{"formula": "aqueous Ti(OH)3-OTi(OH)3 + HF reaction (Ti–O cleavage, TiO2 cluster model)", "case": "plus 3 explicit H2O, etchant conc. 1 M, route beginning with attachment of the incoming group to the metal", "xc": "ωB97M-V/C-PCM//B3LYP-D4", "remark": "this method missed its lab check; includes the metal's uptake of water; the metal may hold too few waters; forms with a further bridge, which can be much lower, were left out", "free energy of the pre-reaction complex with respect to the isolated reactants at 25 °C [kJ mol⁻¹]": -10.2, "first transition-state free energy with respect to infinitely separated reactants (titanium–fluorine bond formation and hydrogen transfer, 25 °C) [kJ mol⁻¹]": -2.9, "Gibbs energy with respect to the infinitely separated reactants of the intermediate with the bond intact and a new group other than water coordinated to the metal at 25 °C [kJ mol⁻¹]": -54.4, "G_rel(TS2) at 25 °C (Ti–O bond rupture, isolated reactants = 0) [kJ mol⁻¹]": 0.2, "ΔGPC relative to isolated reactants (T = 25 °C) [kJ mol⁻¹]": -5.3}
{"formula": "hydrolytic cleavage in water of the silicon–chlorine bond on a halogen-etched silicon surface modeled as a Si(SiH3)3–Cl cluster", "case": "without additional explicit water molecules, etchant 1 mol L⁻¹, direct path (no adduct)", "xc": "ωB97M-V/SMD//B3LYP-D4", "remark": "this method missed its lab check", "free energy of the pre-reaction complex with respect to the isolated reactants at 25 °C [kJ mol⁻¹]": 13.5, "ΔGTS vs. isolated reactants (Si–O formation + Si–Cl scission + H transfer, T = 25 °C) [kJ mol⁻¹]": 104.5, "ΔGPC relative to isolated reactants (T = 25 °C) [kJ mol⁻¹]": 36.0}
{"formula": "hydrolysis of the Si–O bond in the SiO2 cluster model Si(OH)2F-OSiH3 by H2O in aqueous solution", "case": "associative route in pure H₂O, 2 explicit waters in addition to the reactants", "xc": "DLPNO-CCSD(T)/CBS//B3LYP-D4 plus ωB97M-V/SMD solvation", "remark": "this method missed its lab check", "free energy of the pre-reaction complex with respect to the isolated reactants at 25 °C [kJ mol⁻¹]": 12.9, "Gibbs free energy of the first transition state (Si-O bond formation) relative to the separated reactants at 25 °C [kJ mol⁻¹]": 46.6, "G(first intermediate, adduct) − G(separated reactants) at 25 °C [kJ mol⁻¹]": 44.3, "Gibbs free energy change from the separated reactants to the second intermediate, an adduct, at 25 °C [kJ mol⁻¹]": 74.6, "Gibbs energy ΔG at 25 °C of the third intermediate (an adduct) referenced to infinitely separated reactants [kJ mol⁻¹]": 59.3, "free energy of the Si–O bond-breaking transition state TS4 relative to the isolated reactants at 25 °C [kJ mol⁻¹]": 60.2}
{"formula": "the aqueous cleavage of the Cd-Se bond of Cd(OH)(H2O)2-SeH (a cluster model of CdSe) by water", "case": "3 further explicit waters, in pure water, hydrolysis", "xc": "ωB97M-V/SMD//B3LYP-D4", "remark": "this method missed its lab check; includes the metal's uptake of water; the metal may hold too few waters", "free energy of the pre-reaction complex with respect to the isolated reactants at 25 °C [kJ mol⁻¹]": -5.3, "Gibbs energy of the activated complex for cadmium–selenium bond rupture minus that of the isolated reactants at 25 °C [kJ mol⁻¹]": 49.8, "ΔGPC relative to isolated reactants (T = 25 °C) [kJ mol⁻¹]": 40.1}